Computed values

Compound & System & Theory & Remark & Magnetic moment of the Ru solute [μ_B] \\
\hline
Ru solute at the Σ13(431)[$\bar{1}$11] symmetric tilt grain boundary of fcc Cu & substituting for Cu, 1.02 solute atoms per nm² & LDA & the functionals differ on the solute's moment & 0.00 \\